{"formula": "scandium molybdenum nitride Sc5MoN6", "sg": "C2/m", "case": "(010) slab, film thickness 9.3 Å", "xc": "rev-vdW-DF2", "calculated band gap [eV]": 0.0}
{"formula": "VIr2 intermetallic", "sg": "I4_1/amd", "case": "(001) slab, film thickness 11.5 Å", "xc": "r²SCAN+D3(BJ)-ATM", "calculated band gap [eV]": 0.0}